Crystal & System & Method & Remark & Result \\
\hline
dissociation of adsorbed Si$_{2}$H$_{6}$ into adsorbed SiH$_{3}$SiH$_{2}$ and H on O-precovered Mo(110) (10.7 O atoms per nm²) & in-plane cell area 1.12 nm² & harmonic transition-state theory on rev-vdW-DF2 & this method missed its lab check on clean surfaces' barriers; the layer rearranges into a higher form than its reference, and a lower one may exist; an adsorbate has partly split; an adsorbed state may be short-lived; it may split as it lands; the layer has a lower arrangement that the search missed; the barrier may be too low, as DFT didn't follow the whole path & log10 k$_{fwd}$ (s⁻¹) at 200 °C 9.0; log10 k$_{fwd}$ (s⁻¹) at 300 °C 9.8; log10 k$_{fwd}$ (s⁻¹) at 400 °C 10.4 \\
surface reaction CH$_{3}$OH_ads → CH$_{3}$O_ads + H_ads on single-crystal Ir(211) & - & harmonic transition-state theory on RPBE//rev-vdW-DF2 & - & log10 k$_{fwd}$ (s⁻¹) at 200 °C 8.2; log10 k$_{fwd}$ (s⁻¹) at 300 °C 9.0; log10 k$_{fwd}$ (s⁻¹) at 400 °C 9.5; common logarithm of the rate constant of the back reaction in s⁻¹ per site, at 300 °C and unit coverages 2.6; log10 of the reaction probability per gas-surface collision at 300 °C -5.3 \\
reaction Hacac* → acac* + H* on Al-terminated θ-CuAl2(001) & Hacac: acetylacetone (enol), acac: acetylacetonate & harmonic transition-state theory on r2SCAN+rVV10//rev-vdW-DF2 & the same calculation in rev-vdW-DF2 missed its lab check on barriers & log10 k$_{fwd}$ (s⁻¹) at 200 °C 13.0; log10 k$_{fwd}$ (s⁻¹) at 300 °C 13.1; log10 k$_{fwd}$ (s⁻¹) at 400 °C 13.1; log10 of the reaction probability per gas-surface collision at 300 °C 0.0 \\
the reaction CH3O* → CH3* + O* on Si-terminated CoSi2(111) & - & harmonic transition-state theory on r2SCAN+rVV10//rev-vdW-DF2 & the same calculation in rev-vdW-DF2 missed its lab check on barriers & log10 k$_{fwd}$ (s⁻¹) at 200 °C -7.6; log10 k$_{fwd}$ (s⁻¹) at 300 °C -4.1; log10 k$_{fwd}$ (s⁻¹) at 400 °C -1.6; common logarithm of the rate constant of the back reaction in s⁻¹ per site, at 300 °C and unit coverages -7.7 \\
reaction Ru(EtCp)* + O* → Ru* + cyclo[C(CH2CH3)(O)CHCHCHCH]* on Ru(10-15) & - & harmonic transition-state theory on r2SCAN+rVV10//rev-vdW-DF2 & the same calculation in rev-vdW-DF2 missed its lab check on barriers; the saddle is only one stage's, and another may be higher; the barrier may be far too high, as the path may not begin at the reactant's lowest pose; DFT didn't follow the whole path & log10(k$_{f}$/s⁻¹) at 200 °C, per site at unit coverages -18.1; log10(k$_{f}$/s⁻¹) at 300 °C, per site at unit coverages -12.7; log10(k$_{f}$/s⁻¹) at 400 °C, per site at unit coverages -8.9; common logarithm of the rate constant of the back reaction in s⁻¹ per site, at 300 °C and unit coverages 4.8 \\
elementary step TiI* → Ti* + I* on the Al-terminated (110) surface of γ-phase TiAl & - & harmonic transition-state theory on RPBE//rev-vdW-DF2 & may include the slab's own magnetism & log10 k$_{fwd}$ (s⁻¹) at 200 °C 3.1; log10 k$_{fwd}$ (s⁻¹) at 300 °C 4.7; log10 k$_{fwd}$ (s⁻¹) at 400 °C 5.8; common logarithm of the rate constant of the back reaction in s⁻¹ per site, at 300 °C and unit coverages 12.3 \\
the reaction RhH(CO)2* → RhH(CO)* + CO* on Rh(111) & - & harmonic transition-state theory on optB88-vdW//rev-vdW-DF2 & the same calculation in rev-vdW-DF2 missed its lab check on barriers & log10 k$_{fwd}$ (s⁻¹) at 200 °C 10.8; log10 k$_{fwd}$ (s⁻¹) at 300 °C 11.3; log10 k$_{fwd}$ (s⁻¹) at 400 °C 11.6; common logarithm of the rate constant of the back reaction in s⁻¹ per site, at 300 °C and unit coverages 11.4 \\
the reaction CH3NH2* → CH2NH2* + H* on Si-terminated hexagonal MoSi2(10-11) & - & harmonic transition-state theory on rev-vdW-DF2 & this method missed its lab check on barriers & log10 k$_{fwd}$ (s⁻¹) at 200 °C -2.1; log10 k$_{fwd}$ (s⁻¹) at 300 °C 0.4; log10 k$_{fwd}$ (s⁻¹) at 400 °C 2.1; log10 of the reaction probability per gas-surface collision at 300 °C -6.1 \\
surface decomposition of SiICH3* to SiCH3* + I* on the Si termination of tetragonal-phase WSi2(112) & - & harmonic transition-state theory on optB88-vdW//rev-vdW-DF2 & the same calculation in rev-vdW-DF2 missed its lab check on barriers; the saddle is mainly another motion than the bond's breaking & log10 k$_{fwd}$ (s⁻¹) at 200 °C 10.9; log10 k$_{fwd}$ (s⁻¹) at 300 °C 11.1; log10 k$_{fwd}$ (s⁻¹) at 400 °C 11.3; common logarithm of the rate constant of the back reaction in s⁻¹ per site, at 300 °C and unit coverages 8.5 \\
the reaction Si(CH3)2* → SiCH3* + CH3* on W(110) & - & harmonic transition-state theory on RPBE//rev-vdW-DF2 & - & log10 k$_{fwd}$ (s⁻¹) at 200 °C 11.2; log10 k$_{fwd}$ (s⁻¹) at 300 °C 11.5; log10 k$_{fwd}$ (s⁻¹) at 400 °C 11.7; common logarithm of the rate constant of the back reaction in s⁻¹ per site, at 300 °C and unit coverages 2.6 \\
CCHCO(ads) → CHC(ads) + CO(ads) on Co(0001) & - & harmonic transition-state theory on RPBE//rev-vdW-DF2 & - & log10 k$_{fwd}$ (s⁻¹) at 200 °C 9.1; log10 k$_{fwd}$ (s⁻¹) at 300 °C 9.9; log10 k$_{fwd}$ (s⁻¹) at 400 °C 10.5; common logarithm of the rate constant of the back reaction in s⁻¹ per site, at 300 °C and unit coverages 0.6 \\
the reaction CH2CH2OH* → CH2CHOH* + H* on Ni(111) & - & harmonic transition-state theory on RPBE//rev-vdW-DF2 & - & log10 k$_{fwd}$ (s⁻¹) at 200 °C 7.7; log10 k$_{fwd}$ (s⁻¹) at 300 °C 8.6; log10 k$_{fwd}$ (s⁻¹) at 400 °C 9.3; common logarithm of the rate constant of the back reaction in s⁻¹ per site, at 300 °C and unit coverages 5.7 \\
reaction Ir(EtCp)(cod)* + H* → Ir(cod)* + EtCpH* on Al/Ir-terminated IrAl(110) & EtCpH: 1-ethylcyclopentadiene, cod: 1,5-cyclooctadiene & harmonic transition-state theory on optB88-vdW//rev-vdW-DF2 & the same calculation in rev-vdW-DF2 missed its lab check on barriers; the path may rise further; a lower path, on which other bonds change too, may exist; only an estimate, as no saddle converged & log10(k$_{f}$/s⁻¹) at 200 °C, per site at unit coverages -5.3; log10(k$_{f}$/s⁻¹) at 300 °C, per site at unit coverages -2.1; log10(k$_{f}$/s⁻¹) at 400 °C, per site at unit coverages 0.2; common logarithm of the rate constant of the back reaction in s⁻¹ per site, at 300 °C and unit coverages -16.2 \\
reaction Ti(N(CH3)2)2* + H* → Ti(N(CH3)2)* + HN(CH3)2* on Si-terminated C49-TiSi2(021) (axes a < c < b) & - & harmonic transition-state theory on rev-vdW-DF2 & this method missed its lab check on barriers; the saddle is only one stage's, and another may be higher; DFT didn't follow the whole path & log10(k$_{f}$/s⁻¹) at 200 °C, per site at unit coverages -0.9; log10(k$_{f}$/s⁻¹) at 300 °C, per site at unit coverages 1.7; log10(k$_{f}$/s⁻¹) at 400 °C, per site at unit coverages 3.6; common logarithm of the rate constant of the back reaction in s⁻¹ per site, at 300 °C and unit coverages 3.7 \\
SiH$_{2}$F_ad → SiHF_ad + H_ad on RhSi(011) (MnP-type, Si-terminated, axes b < a < c) & - & harmonic transition-state theory on r2SCAN+rVV10//rev-vdW-DF2 & the same calculation in rev-vdW-DF2 missed its lab check on barriers; the saddle is mainly another motion than the bond's breaking & log10 k$_{fwd}$ (s⁻¹) at 200 °C 11.6; log10 k$_{fwd}$ (s⁻¹) at 300 °C 11.8; log10 k$_{fwd}$ (s⁻¹) at 400 °C 12.0; common logarithm of the rate constant of the back reaction in s⁻¹ per site, at 300 °C and unit coverages 10.0 \\
Ta(CO)$_{3}$(a) → Ta(CO)$_{2}$(a) + CO(a) at the Si-terminated TaSi$_{2}$(10$\bar{1}$2) surface & - & harmonic transition-state theory on r2SCAN+rVV10//rev-vdW-DF2 & the same calculation in rev-vdW-DF2 missed its lab check on barriers & log10 k$_{fwd}$ (s⁻¹) at 200 °C 8.1; log10 k$_{fwd}$ (s⁻¹) at 300 °C 8.8; log10 k$_{fwd}$ (s⁻¹) at 400 °C 9.4; common logarithm of the rate constant of the back reaction in s⁻¹ per site, at 300 °C and unit coverages 8.6 \\
elementary step CH$_{3}$NH* → CH$_{3}$N* + H* at the Al/Ni-terminated (110) surface of NiAl & - & harmonic transition-state theory on optB88-vdW//rev-vdW-DF2 & the same calculation in rev-vdW-DF2 missed its lab check on barriers & log10 k$_{fwd}$ (s⁻¹) at 200 °C 6.3; log10 k$_{fwd}$ (s⁻¹) at 300 °C 7.5; log10 k$_{fwd}$ (s⁻¹) at 400 °C 8.4; common logarithm of the rate constant of the back reaction in s⁻¹ per site, at 300 °C and unit coverages 4.0 \\
the reaction Al(CH3CH(CH2)CH3)3* + ScI3* → Al(CH3CH(CH2)CH3)3I* + ScI2* on Al/Sc-terminated Al3Sc(111) & - & harmonic transition-state theory on optB88-vdW//rev-vdW-DF2 & the same calculation in rev-vdW-DF2 missed its lab check on barriers; no saddle, and the path may rise further & log10(k$_{f}$/s⁻¹) at 200 °C, per site at unit coverages 2.2; log10(k$_{f}$/s⁻¹) at 300 °C, per site at unit coverages 4.2; log10(k$_{f}$/s⁻¹) at 400 °C, per site at unit coverages 5.6 \\
reaction MoCl* + H* → Mo* + HCl* on Mo/N-terminated β-Mo2N(001) & - & harmonic transition-state theory on optB88-vdW//rev-vdW-DF2 & the same calculation in rev-vdW-DF2 missed its lab check on barriers & log10(k$_{f}$/s⁻¹) at 200 °C, per site at unit coverages -17.6; log10(k$_{f}$/s⁻¹) at 300 °C, per site at unit coverages -12.3; log10(k$_{f}$/s⁻¹) at 400 °C, per site at unit coverages -8.6; common logarithm of the rate constant of the back reaction in s⁻¹ per site, at 300 °C and unit coverages 7.8 \\
the reaction Si2H6* → SiH3SiH2* + H* on Si-terminated NbSi2(10-12) & - & harmonic transition-state theory on r2SCAN+rVV10//rev-vdW-DF2 & the same calculation in rev-vdW-DF2 missed its lab check on barriers; it probably has a faster way to split & log10 k$_{fwd}$ (s⁻¹) at 200 °C 13.0; log10 k$_{fwd}$ (s⁻¹) at 300 °C 13.1; log10 k$_{fwd}$ (s⁻¹) at 400 °C 13.1; common logarithm of the rate constant of the back reaction in s⁻¹ per site, at 300 °C and unit coverages 3.5; log10 of the reaction probability per gas-surface collision at 300 °C 0.0 \\
reaction N2* → 2 N* on N/Ti-terminated TiN(100) & - & harmonic transition-state theory on RPBE//rev-vdW-DF2 & a much lower path may exist & log10 k$_{fwd}$ (s⁻¹) at 200 °C -31.0; log10 k$_{fwd}$ (s⁻¹) at 300 °C -23.6; log10 k$_{fwd}$ (s⁻¹) at 400 °C -18.4; common logarithm of the rate constant of the back reaction in s⁻¹ per site, at 300 °C and unit coverages 3.5; log10 of the reaction probability per gas-surface collision at 300 °C -38.1 \\
reaction Al(N(CH3)2)2* → Al(N(CH3)2)* + N(CH3)2* on Al-terminated RuAl(100) & - & harmonic transition-state theory on RPBE//rev-vdW-DF2 & - & log10 k$_{fwd}$ (s⁻¹) at 200 °C 3.2; log10 k$_{fwd}$ (s⁻¹) at 300 °C 5.0; log10 k$_{fwd}$ (s⁻¹) at 400 °C 6.2; common logarithm of the rate constant of the back reaction in s⁻¹ per site, at 300 °C and unit coverages 7.8 \\
formation of cyclo[C(CH$_{2}$CH$_{3}$)(SiH)CHCHCHCH]* and H* from cyclo[C(CH$_{2}$CH$_{3}$)(SiH$_{2}$)CHCHCHCH]* on the Si termination of IrSi(011) (lattice constants b < a < c) & - & harmonic transition-state theory on optB88-vdW//rev-vdW-DF2 & the same calculation in rev-vdW-DF2 missed its lab check on barriers; the saddle has no imaginary mode on a rigid slab & log10 k$_{fwd}$ (s⁻¹) at 200 °C 12.2; log10 k$_{fwd}$ (s⁻¹) at 300 °C 12.3; log10 k$_{fwd}$ (s⁻¹) at 400 °C 12.4; common logarithm of the rate constant of the back reaction in s⁻¹ per site, at 300 °C and unit coverages 11.7 \\
reaction Rh(CH$_{3}$)(CO)$_{2}$* + H* → Rh(CO)$_{2}$* + CH$_{4}$* on the Al/Rh-terminated RhAl(110) surface & - & harmonic transition-state theory on r2SCAN+rVV10//rev-vdW-DF2 & the same calculation in rev-vdW-DF2 missed its lab check on barriers & log10(k$_{f}$/s⁻¹) at 200 °C, per site at unit coverages 4.0; log10(k$_{f}$/s⁻¹) at 300 °C, per site at unit coverages 5.6; log10(k$_{f}$/s⁻¹) at 400 °C, per site at unit coverages 6.8; common logarithm of the rate constant of the back reaction in s⁻¹ per site, at 300 °C and unit coverages -0.6 \\